When C5H10N2O5 (C2/c) (at 1.5 GPa) is calculated with evGW0@r2SCAN, the calculated lowest direct bandgap is 8.525 eV.

When Ba3Zn2Pb2Ge2 (Cm) is calculated with hybrid DFT (HSE06), the mean atomic volume is 31 Å^3/atom.

We ran DFT-PBEsol on H6VO3F3 (R3m) and found that its mass density is 2.201 g/cm3 and its mean nearest-neighbour (NN) spacing is 1.202 angstrom.

We ran hybrid DFT (HSE06) on SrCa4MgSe6 (C2/m) and found that its Se-site bond length averaged over the 6 nearest neighbours is 2.965 angstrom.

We ran DFT (r2SCAN) on MgRuIn (Amm2) (-3.6% biaxial strain parallel to (001)) and found that its mean atomic volume is 16 Å^3/atom.

We ran DFT (r2SCAN) on Hf2SnV2S10 (P-3m1) and found that its net spin moment is 0.1 μB/atom.

When Ta4AuHgC2 (P-6m2) is calculated with MS-B86bl, the DOS within ~0.2 eV of EF is 0.384 states/eV per atom.

We ran SevenNet-0 (machine-learned potential) on Ti2Nb2WRu3 (P4mm) and found that its enthalpy of formation is -0.4 eV atom⁻¹.

We ran MACE-MPA-0 (machine-learned potential) on corundum-type Mg4Ta2O9 (P-3c1) (+1.5% biaxial strain in the (0001) plane) and found that its energy relative to the unstrained structure is 4.979 meV atom⁻¹ and its avg. in-plane stress (+ = tension) is 4.662 GPa.

When ordered Mg0.25Zn0.75Se (Cc) is calculated with HSEsol (remark: doubtful: it includes the strain energy of another functional's geometry), the total energy with respect to the Cm configuration with 42% unlike-atom pairs is -1.456 meV atom⁻¹.

We ran SCAN+rVV10 on Pb2BiTaO6 (Pmm2) and found that its enthalpy of formation is -1.8 eV atom⁻¹.

We ran PET-OMAD-S (machine-learned potential) on ScNbP2 (P4/mmm) and found that its min. optical phonon freq. at Γ (imag. as negative) is 90.26 cm⁻¹.